Computed values

| Compound | Space group | System | Functional | Remark | Result |
|---|---|---|---|---|---|
| In₇Te | Fm3̄m | ε = +1.5% along [110], all other strain components zero | LDA | doubtful: the k-mesh, or the interpolation on it, may be too coarse | electronic density of states near the Fermi level (within about 0.2 eV) 0.384 states/eV per atom |
| Y₅Zr₃N₈ | R3̄m | - | PBEsol | without LO-TO splitting | highest phonon wavenumber at q = 0 (without LO–TO splitting) 593 cm^-1 |
| MgPb₄S₅ | R3̄m | - | LDA | - | theoretical Eg 0.29 eV |
| InGa6N5As2 | R3m | - | MACE-MPA-0 (machine-learned potential) | - | ΔHf -0.23 eV atom⁻¹ |
| In₃SbAs₂ | Imm2 | - | SevenNet-l3i5 (machine-learned potential) | - | atomic volume 31.8 Å³ per atom |
| Pt₃S₂Te₂Se₂ | - | freestanding sheet, under an in-plane biaxial strain of +2% | PBEsol | - | conduction band minimum below the vacuum level 4.34 eV |
| In₂CuSb | Amm2 | - | PBEsol | - | atomic volume 25.0 Å³ per atom |
| Ca₂SiO₄ | I4/mmm | at 16 GPa | HSE06 | - | theoretical Eg 6.11 eV |
| FeIr₂ | C2/m | collinear up-up-down state | TM | - | magnetic moment 0.26 Bohr magnetons per atom |
| NiMo₂Si₂ | C2/m | - | r²SCAN | - | electronic density of states near the Fermi level (within about 0.2 eV) 0.438 states/eV per atom |
| Mg₂RhCuO₆ | R3 | ε = +3% along [112̄0], all other strain components zero | r²SCAN | - | theoretical Eg 0.00 eV |
| NiZn | Pm3̄m | same cell size and shape as NiNb | HISS | - | theoretical Eg 0.00 eV |